| Crystal | Space group | Theory | Volume [Å^3/atom] |
|---|---|---|---|
| Sc2GaAlN4 | P4/mmm | r2SCAN meta-GGA | 10.3 |
| Ta2WSnTe8 | P3m1 | vdW-DF3-opt2 | 27.6 |
| beryllium telluride | P42/mnm | r2SCAN meta-GGA | 23.8 |
| titanium trialuminide | P-1 | MEAM (force field) | 16.4 |